We ran PBE+D3(BJ) on bismuth telluride in R3̄m, No. 166 (+0.8% biaxial strain parallel to (0001)) and found that its cell length a is 4.428 Å, its c-axis lattice parameter is 29.96 Å, its ρ_calc is 7.839 g/cc, its average distance from each atom to its closest neighbor is 3.111 Å, its minimum first-shell distance around Te is 3.077 Å and its distance from Te to its farthest first-shell neighbor is 3.250 Å. When unstrained Bi2Te3 (rhombohedral, R-3m) is measured, the density is 7.7 g/cm³ (293 K). When unstrained Bi2Te3 (tellurobismuthite, R-3m) is measured, a = 4.383, c = 30.487 Å (hexagonal axes).

When Mg₅ZnO₆ in Cmmm, No. 65 (+0.5% biaxial strain parallel to (001)) is calculated with rigid-ion Morse (force field), the E_strain is 0.473 meV/atom and the mean in-plane stress σ_∥ (positive = tensile) is 1.579 GPa.